We ran transition-state theory on ωB97M-V//r2SCAN+rVV10 on the reaction O-[C3H9Si]* + Hf(NEtMe)4 → O-Hf(NEtMe)3* + [C3H9Si]NEtMe (Hf(NEtMe)4 = tetrakis(ethylmethylamido)hafnium) at a full inhibitor layer of (dimethylamino)trimethylsilane (bound by SiMe3(NMe2) + H* → SiC3H9* + C2H7N; 2.8 per nm²) on non-crystalline SiO2 with 4.1 surface OH groups per square nanometer (1.45 nm² slab cell, gas phase at 10 Pa) (remark: not checked against measurements; a higher saddle may lie on the way; from a constrained structure, not a true saddle; one patch of a glass that a learned potential made; the slab has a lower form; with estimated vibrations) and found that its lg(k/s⁻¹) for the reaction starting from the adsorbed state, 250 °C is -15.8.